First-principles data

Formula & Space group & System & Functional & Result \\
\hline
PtMg4Si2 & No. 166 & (11-20)-oriented surface, film thickness 11.0 Å & optB88-vdW & work function Φ 3.76 eV \\
NiMgO3 & No. 62 & (001)-oriented surface, film thickness 7.3 Å & r2SCAN & mean NN distance 1.867 Å; slab thickness between the outermost nuclei 6.522 Å; min. internuclear distance 1.766 Å \\